{"compound": "Cd3HgS2Te2", "space_group": "P3m1", "system": "-1% uniaxial strain along [0001]", "method": "r2SCAN", "average Poisson strain [%]": 0.313}
{"compound": "infinite-layer CuO2Sr", "space_group": "P4/mmm, no. 123", "system": "+3.6% [110] uniaxial strain", "method": "r2SCAN", "average Poisson strain [%]": -0.779}
{"compound": "GaInO4Zn", "space_group": "R3m, no. 160", "system": "-2% [0001] uniaxial strain", "method": "r2SCAN", "average Poisson strain [%]": 0.664}
{"compound": "Ru2Rh4In5Ga", "space_group": "I4mm", "system": "+2% uniaxial strain along [110]", "method": "r2SCAN", "average Poisson strain [%]": -0.697}
{"compound": "OSSb", "space_group": "I4/mmm, no. 139", "system": "+1% [110] uniaxial strain", "method": "r2SCAN", "average Poisson strain [%]": -0.194}
{"compound": "beta-N4Si3", "space_group": "P6_3/m, no. 176", "system": "-2% [0001] uniaxial strain", "method": "r2SCAN", "average Poisson strain [%]": 0.353}
{"compound": "Sb2Se2Te", "space_group": "R3m, no. 160", "system": "+1.2% [1-100] uniaxial strain", "method": "r²SCAN+D3(BJ)", "average Poisson strain [%]": -0.380}
{"compound": "2H-ScCuO2", "space_group": "P63/mmc", "system": "-3% uniaxial strain along [1-100]", "method": "r2SCAN", "average Poisson strain [%]": 0.689}
{"compound": "alpha-HgS", "system": "-0.75% [0001] uniaxial strain", "method": "r²SCAN+D3(BJ)", "average Poisson strain [%]": 0.257}
{"compound": "ScAlN2", "space_group": "P3m1", "system": "-1.5% uniaxial strain along [11-20]", "method": "r2SCAN", "average Poisson strain [%]": 0.507}
{"compound": "Al4AsInSb4", "space_group": "R3m, no. 160", "system": "-1.5% [11-20] uniaxial strain", "method": "r2SCAN", "average Poisson strain [%]": 0.366}
{"compound": "chalcopyrite-type Sb2SnZn", "system": "-1% [110] uniaxial strain", "method": "r2SCAN", "average Poisson strain [%]": 0.247}
{"compound": "TiIrCoGe", "space_group": "I-4m2", "system": "+2% uniaxial strain along [001]", "method": "r2SCAN", "average Poisson strain [%]": -0.625}
{"compound": "YCuMnGe2", "space_group": "I-4m2", "system": "-0.75% uniaxial strain along [110]", "method": "r2SCAN", "average Poisson strain [%]": 0.210}
{"compound": "chalcopyrite P2SnZn", "system": "+1.5% [110] uniaxial strain", "method": "r2SCAN", "average Poisson strain [%]": -0.358}
{"compound": "2H-S2W", "space_group": "P6_3/mmc, no. 194", "system": "+3% [11-20] uniaxial strain", "method": "r²SCAN+D3(BJ)", "average Poisson strain [%]": -0.560}
{"compound": "BaMg5P4", "space_group": "P-3m1, no. 164", "system": "+0.75% [1-100] uniaxial strain", "method": "r2SCAN", "average Poisson strain [%]": -0.229}
{"compound": "SrMgAg5", "space_group": "I-4m2", "system": "+1.5% uniaxial strain along [001]", "method": "r2SCAN", "average Poisson strain [%]": -0.395}
{"compound": "Hf2Ge", "space_group": "I4/mcm", "system": "-0.5% uniaxial strain along [110]", "method": "r2SCAN", "average Poisson strain [%]": 0.118}
{"compound": "Ge2NiPd2Ru", "space_group": "P-4m2, no. 115", "system": "+1.5% [001] uniaxial strain", "method": "r2SCAN", "average Poisson strain [%]": -0.662}
{"compound": "ScAuAg", "space_group": "I4mm", "system": "+1% uniaxial strain along [110]", "method": "r2SCAN", "average Poisson strain [%]": -0.195}
{"compound": "Rh9Ta2Zr", "space_group": "P-3m1, no. 164", "system": "+2% [11-20] uniaxial strain", "method": "r2SCAN", "average Poisson strain [%]": -0.495}
{"compound": "Co4Si", "space_group": "I4/m, no. 87", "system": "-1% [001] uniaxial strain", "method": "r2SCAN", "average Poisson strain [%]": 0.363}
{"compound": "AgInMnZn", "space_group": "P4mm, no. 99", "system": "-0.75% [110] uniaxial strain", "method": "r2SCAN", "average Poisson strain [%]": 0.194}
{"compound": "In5NP4", "space_group": "R3m, no. 160", "system": "+1.5% [0001] uniaxial strain", "method": "r2SCAN", "average Poisson strain [%]": -0.370}
{"compound": "CdAs2", "space_group": "I4122", "system": "-1.6% uniaxial strain along [001]", "method": "HSE06", "average Poisson strain [%]": 0.587}
{"compound": "BeHgS2", "space_group": "P-4m2", "system": "-1.5% uniaxial strain along [001]", "method": "r2SCAN", "average Poisson strain [%]": 0.615}
{"compound": "Hg2MgSe4Zn", "space_group": "R3m, no. 160", "system": "+0.8% [0001] uniaxial strain", "method": "r2SCAN", "average Poisson strain [%]": -0.246}
{"compound": "β-GaSe", "space_group": "P6_3/mmc, no. 194", "system": "+0.75% [1-100] uniaxial strain", "method": "r²SCAN+D3(BJ)", "average Poisson strain [%]": -0.162}
{"compound": "Pt2Si", "space_group": "I4/mmm", "system": "-2% uniaxial strain along [001]", "method": "r2SCAN", "average Poisson strain [%]": 0.647}
{"compound": "Al3InN4", "space_group": "P3m1, no. 156", "system": "+1% [0001] uniaxial strain", "method": "r2SCAN", "average Poisson strain [%]": -0.217}
{"compound": "CdMg4O6Zn", "space_group": "P-3m1, no. 164", "system": "-0.8% [0001] uniaxial strain", "method": "r2SCAN", "average Poisson strain [%]": 0.178}